Calculated properties

We ran rev-vdW-DF2 on the reaction cyclo[CH(SiI)CHCHCHCH]* → cyclo[CH(Si)CHCHCHCH]* + I* on Sc/Si-terminated ScSi(010) (axes c < a < b) and found that its transition-state I–Si bond length for the bond being broken is 3.58 Å, its abs(ν_imag) at the TS, rigid slab is 16 cm⁻¹, its q_Bader(ads) at the TS is -1.32 e and its ZPE(TS) − ZPE(reactant state) is 0.00 eV.